Computed values

formula  symmetry  case  method  remark  low-frequency dielectric constant  observed
Sr2SiF8  C2/m  -  PBEsol  -  6  -
SrMgO2  P4/nmm  -  PBEsol  -  23  -
33R-silicon carbide  -  +3% biaxial strain in the (0001) plane, other dimensions held  r2SCAN  -  10  unstrained SiC (α, P63mc): static permittivity 9.7 (298 K)
B3NP2  Imm2  -  PBEsol  doubtful  10  -